Crystal, Symmetry, Method, Result
Cu2KP2Sc, P-3m1, r²SCAN, shortest Cu–P bond length 2.27 Å; shortest Sc–P bond length 2.81 Å; shortest K–Cu bond length 3.39 Å
C10H24N2O2, P21, r²SCAN+rVV10, shortest H–O bond length 1.00 Å; shortest H–N bond length 1.02 Å; shortest C–H bond length 1.09 Å
AcNp2O8, Cm, r²SCAN+U, shortest Np–O bond length 1.83 Å; shortest Ac–O bond length 2.36 Å
CuLi3Se2, Ibam, r²SCAN, shortest Cu–Se bond length 2.27 Å; shortest Li–Se bond length 2.56 Å
Nb3Ta3Ti, P21/m, r²SCAN, closest Nb–Nb contact distance 2.80 Å; shortest Ta–Nb bond length 2.82 Å; closest Ta–Ta contact distance 2.82 Å; shortest Ti–Nb bond length 2.83 Å
CaZnP14, Pnma, r²SCAN, closest P–P contact distance 2.19 Å; shortest Zn–P bond length 2.39 Å; shortest Ca–P bond length 2.87 Å
Ba2O6OsPd, C2/m, r²SCAN, shortest Os–O bond length 1.91 Å; shortest Pd–O bond length 2.02 Å; shortest Ba–O bond length 2.63 Å
Al2GaSrZn, I4mm, r²SCAN, shortest Zn–Ga bond length 2.55 Å; shortest Zn–Al bond length 2.61 Å; shortest Sr–Ga bond length 3.25 Å
As4Mg3Ni7, C2/m, r²SCAN, shortest Ni–As bond length 2.31 Å; shortest Mg–Ni bond length 2.63 Å; shortest Mg–As bond length 2.75 Å
Mg2Ir2Si, C2/c, r²SCAN, shortest Ir–Si bond length 2.31 Å; shortest Mg–Ir bond length 2.73 Å
LaRh2Zn9, I41/amd, r²SCAN, shortest Rh–Zn bond length 2.57 Å; shortest La–Zn bond length 3.31 Å
Br (bromine), Cmce, r²SCAN+rVV10, closest Br–Br contact distance 2.36 Å
RhSc3, Immm, r²SCAN, shortest Sc–Rh bond length 2.64 Å
RhRu6V5, Immm, r²SCAN, shortest V–Ru bond length 2.48 Å; shortest V–Rh bond length 2.67 Å
Ag2Cl8NiSr, P2/m, r²SCAN+U+rVV10, shortest Ni–Cl bond length 2.37 Å; shortest Ag–Cl bond length 2.56 Å; shortest Sr–Cl bond length 2.81 Å
La2SbTe3, P4/nmm, r²SCAN+rVV10, closest Sb–Sb contact distance 3.16 Å; closest Te–Te contact distance 3.16 Å; shortest La–Te bond length 3.27 Å